DFT results

Formula  Space group  Functional  Result
AgAu2TeSe3Br  Cm  DFT (r2SCAN)  mean distance from Ag to its 4 nearest neighbours 2.752 Å; mean distance from Au to its 4 nearest neighbours 2.682 Å
Al₂AgLiSe₃Te  P1  DFT (r2SCAN)  mean distance from Ag to its 4 nearest neighbours 2.701 Å